First-principles data

When the P_In-P_In complex in ZB indium(III) phosphide (charge state 0, C1 symmetry) is calculated with RPBE at r²SCAN's lattice (remark: further local modes may be missing), the mean distance from P to 2 P neighbours (for the defect's P with the shorter distance to its nearest P, 64-site cell, one k-point) is 2.229 Å and the mean distance from P to 3 P neighbours (for the defect's P with the longer distance to its nearest P, 64-site cell, one k-point) is 2.290 Å.